Simulation summary

We ran AM05 on InGa3Al3As7 (R3m) (remark: doubtful: it includes the strain energy of another functional's geometry) and found that its formation energy is -0.33 eV/atom.
When Y2SeO5 (Aem2) is calculated with r2SCAN+rVV10, the formation energy is -2.83 eV/atom.
We ran r2SCAN+rVV10 on Ti2WCu (P4/mmm) and found that its formation energy is -0.05 eV/atom.
We ran optB88-vdW on Ni7Cu (Fm-3m) and found that its formation energy is 0.01 eV/atom.
We ran r2SCAN+D3(BJ)-ATM on InGaAlSb2As (Cc) and found that its formation energy is -0.29 eV/atom.
We ran HSE06 on ordered Sn0.25Ge0.375Si0.375 (Cmm2) and found that its formation energy is 0.10 eV/atom.
When Ta4TiVN6 (P-6) is calculated with MACE-MPA-0 (machine-learned potential), the formation energy is -1.05 eV/atom.
When CuAlO2 (I-42d) is calculated with LDA, the formation energy is -2.12 eV/atom.
We ran AM05 on AgLiHgSiS4 (I-4) (remark: doubtful: it includes the strain energy of another functional's geometry) and found that its formation energy is -0.56 eV/atom.
When WRu3Si4 (R3) is calculated with r2SCAN+SOC, the formation energy is -0.48 eV/atom.
We ran rSCAN on PbSbO2I (Cmcm) and found that its formation energy is -1.34 eV/atom.
When Sn8PbSi (I-4) is calculated with PET-OMAD-S (machine-learned potential), the formation energy is 0.07 eV/atom.
When ordered Sn0.2Si0.7Ge0.1 (Cm) is calculated with LDA (remark: doubtful: it includes the strain energy of another functional's geometry), the formation energy is 0.09 eV/atom.
When KLi2Cu3P2 (R-3m) is calculated with PET-OMAD-S (machine-learned potential), the formation energy is -0.37 eV/atom.
When LiZrIrSi (F-43m) is calculated with HSE06 (remark: doubtful: it includes the strain energy of another functional's geometry), the formation energy is -0.98 eV/atom.
When SnCd4Se2Te3 (R3m) is calculated with PBEsol, the formation energy is -0.35 eV/atom.